At the HSE06 (partly with r2SCAN force constants) + T-matrix and Boltzmann transport level, vanadium at the Si position in 4H-CSi (4H polytype, quasi-cubic (k) Si site, charge -1, 2 unpaired electrons, no free-carrier scattering, averaged over directions) (remark: the same calculation in r2SCAN missed its lab check on dopants that give free carriers; the defect's scattering is probably a little low; leaves out scattering by the defect's spin or reorientation; from a small supercell, whose images affect the defect strongly) shows a κ_lat(300 K) at a defect concentration of 1×10¹⁷ cm⁻³ of 470 W/(m·K), a lattice thermal conductivity κL (300 K, 1e18 defects/cm³) of 457 W/(m·K), a lattice thermal conductivity at 300 K for a defect concentration of 1 × 10¹⁹ cm⁻³ of 385 W/(m·K), a lattice thermal conductivity κL (300 K, 1e20 defects/cm³) of 234 W/(m·K) and a κph (T = 300 K, n_def = 1 × 10²¹ cm⁻³) of 106 W/(m·K).